S substituting for Mo at the metastable form of the coincidence interface of tetragonal MoSi2(110) with O-terminated α-quartz SiO2(0001), one solute atom per 1.59 nm², matched at 9:7 surface cells, rotated by 19°, SiO2 strained by 4.4% and 4%; GGA-PBEsol (remark: the same calculation in r2SCAN missed its lab check; an idealized interface, with no sites tried inside the SiO2; the partner has distorted; the clean interface may be only metastable; the conductor would break within itself first; the fracture surfaces are metastable; the bare oxygen-rich face may have a lower form); Rice-Wang change in work of separation per solute atom, solute on the MoSi2 fracture surface (negative if embrittling) -0.16 eV
Nb at the Σ5 (310)[001] symmetric tilt grain boundary in bcc Mo, one solute atom per 0.78 nm²; r2SCAN meta-GGA (remark: only its sign was checked against measurements); Rice-Wang ΔW_sep per solute, most favorable free-surface site on either side of the fracture (< 0 embrittling) -0.14 eV; change in work of separation per unit area (solute at its most stable site on either fracture surface) -0.03 J m⁻²